{"formula": "CuNb4Si", "sg": "P4/mcc, #124", "xc": "r²SCAN", "length of lattice vector a [Å]": 6.216, "lattice constant c [Å]": 5.019}
{"formula": "AgPdCa4(101) surface", "sg": "P4/mcc, #124", "case": "9.5 Å slab", "xc": "HSE06", "calculated band gap E_g [eV]": 0.0}
{"formula": "PdIrMg4Ge2", "sg": "P-6m2, #187", "case": "Sn atom occupying a Ge lattice site (next to 3 Ir), dopant: Sn, 12.5%", "xc": "PBEsol", "electronic density of states near the Fermi level (within about 0.4 eV) [states/eV per atom]": 0.204}
{"formula": "SnNiCuAg", "sg": "Ama2, #40", "case": "Au atom occupying a Cu lattice site, 1 out of 8", "xc": "PBEsol", "electronic density of states near the Fermi level (within about 0.4 eV) [states/eV per atom]": 0.432}
{"formula": "Pd3Mg9Sr", "sg": "P-1, #2", "case": "neutral Pd vacancy (next to 10 Mg), supercell size: 26 atoms, reference: pure elements", "xc": "r²SCAN", "remark": "doubtful: it includes the strain energy of another functional's geometry", "E_form [eV]": 2.5}
{"formula": "Mo2TaTi(110) surface", "sg": "P4mm, #99", "case": "8.9 Å slab", "xc": "r²SCAN", "surface formation energy [J m-2]": 2.5}
{"formula": "CaF2 (calcium difluoride)", "sg": "Fm-3m, #225", "case": "Ba atom occupying a Ca lattice site, dopant: Ba, 25%", "xc": "HSE06", "length of lattice vector a [Å]": 5.669, "average distance from the dopant site to its 8 nearest neighbors [Å]": 2.576, "ΔV_atom/V_atom [%]": 11.44}
{"formula": "ScPd2Zn3", "sg": "P6/mmm", "case": "Pt substituting for Pd, 8.33% Pt", "xc": "vdW-DF3-opt2", "electronic density of states near the Fermi level (within about 0.4 eV) [states/eV per atom]": 0.543}
{"formula": "ordered Sn0.5Ge0.25Si0.25O2", "sg": "P2/m, #10", "xc": "PBEsol", "low-frequency dielectric constant": 14}
{"formula": "Al2BAs3(100) surface", "sg": "Imm2, #44", "case": "11.2 Å slab", "xc": "PBEsol", "IP [eV]": 5.2}
{"formula": "ScHf2NiCu2Al3", "sg": "Amm2", "case": "(010) surface, 11.1 Å film", "xc": "HSE06", "calculated band gap E_g [eV]": 0.0}
{"formula": "Ru2MgGe2", "sg": "P4/mbm, #127", "case": "Au atom occupying a Ru lattice site, 1 out of 12", "xc": "PBEsol", "substitutional energy [eV]": 1.2}